1. BiBaSe₂F [No. 129]: GGA-PBEsol strong-absorption onset (α = 10 μm⁻¹) 0.913 eV, R(589 nm) 50.90 %, index of refraction at 589 nm 2.686, k (589 nm) 2.881, index of refraction at 193 nm 1.845, k (193 nm) 1.356